- a shorted capacitor of wurtzite AlN (0001) between Pd(001) electrodes, 8 cation planes thick, fcc Pd strained to fit the film, abrupt single-domain model, planes counted from the interface that the polarization points away from: r2SCAN+rVV10 (remark: not checked against measurements) out-of-plane polar cation-anion offset in cation plane 7 0.58 Å, out-of-plane polar cation-anion offset in cation plane 8 0.63 Å